| Crystal | Symmetry | System | Functional | Remark | on-site magnetic moment of I in the +2 charge state, integrated over the PAW sphere [μB] | on-site magnetic moment of I in the 0 charge state, integrated over the PAW sphere [μB] | on-site magnetic moment of I in the -2 charge state, integrated over the PAW sphere [μB] |
|---|---|---|---|---|---|---|---|
| C | #227 | I_C center | r2SCAN | the spin is unsure; this charge state isn't settled | 0.17 | 0.18 | 0.04 |